Simulation summary

1. P2S in C2/m: HSE06+D3(BJ) computed electronic band gap 0.8 eV
2. MgAg$_2$SiTe$_4$ in #121: DFT (r2SCAN) lowest optical-branch frequency at the BZ center (negative for an imaginary mode) 34.41 1/cm